Simulation summary

C19H20Ru [P-1]
functional: r2SCAN+rVV10 shifted to the HSE06 gap
n at 589 nm along the indicatrix axis 17° from the crystallographic c axis: 1.92
refractive index at 589 nm in a direction 24° from the a axis: 1.94
refractive index at 589 nm in a direction 38° from the b axis: 2.12

BiDyK2S4 [P2/m]
functional: r2SCAN+rVV10 shifted to the HSE06 gap
n(589 nm) nearly ⊥ ab: 2.44
n (E ∥ b, λ = 589 nm): 2.70
refractive index at 589 nm in a direction 4° from the a axis: 2.70

AmLaO7Zr2 [Imma]
functional: r2SCAN shifted to the HSE06 gap
index of refraction for a-polarized light (589 nm): 2.06
n (E ∥ b, λ = 589 nm): 2.01
refractive index for 589 nm light polarised parallel to the c-axis: 2.02

O3SrTe [C2]
functional: r2SCAN shifted to the HSE06 gap
n at 589 nm along the indicatrix axis 9° from the crystallographic c axis: 1.84
index of refraction at 589 nm approximately perpendicular to the bc-plane: 1.90
n (E ∥ b, λ = 589 nm): 1.94

Cl3H2Na [P21/m]
functional: r2SCAN+rVV10 shifted to the HSE06 gap
n (E ∥ b, λ = 589 nm): 1.55
refractive index at 589 nm in a direction 8° from the a axis: 1.57
n(589 nm) nearly ⊥ ab: 1.65

GeLi3Mg5Sb3 [R3m]
functional: r2SCAN shifted to the HSE06 gap
ordinary index n_o at 589 nm (E ⊥ c): 3.87
refractive index for 589 nm light polarised parallel to the c-axis: 3.63

HgZn(SCN)4 [I-4]
functional: r2SCAN shifted to the HSE06 gap
ordinary index n_o at 589 nm (E ⊥ c): 2.09
refractive index for 589 nm light polarised parallel to the c-axis: 1.88

C20H19F [P-1]
functional: r2SCAN+rVV10 shifted to the HSE06 gap
n at 589 nm along the indicatrix axis 43° from the crystallographic c axis: 1.62
refractive index at 589 nm in a direction 28° from the b axis: 1.94
refractive index at 589 nm in a direction 19° from the a axis: 2.00

Rb4K3O2I3 [Immm]
functional: r2SCAN+rVV10 shifted to the HSE06 gap
index of refraction for a-polarized light (589 nm): 1.76
n (E ∥ b, λ = 589 nm): 1.81
refractive index for 589 nm light polarised parallel to the c-axis: 1.79

CaLaTi2O6 [Pc]
functional: r2SCAN+U shifted to the HSE06 gap
index of refraction at 589 nm for light polarized perpendicular to the ab-plane: 0.56
n (E ∥ b, λ = 589 nm): 1.37
index of refraction for a-polarized light (589 nm): 1.44

Mg4MnSTe4 [I-4]
functional: r2SCAN+rVV10 shifted to the HSE06 gap
ordinary index n_o at 589 nm (E ⊥ c): 2.38
refractive index for 589 nm light polarised parallel to the c-axis: 2.37

O6Sb2TiZn [Pm]
functional: r2SCAN shifted to the HSE06 gap
refractive index at 589 nm in a direction 39° from the a axis: 2.13
n (E ∥ b, λ = 589 nm): 2.26
n at 589 nm along the indicatrix axis 43° from the crystallographic c axis: 2.29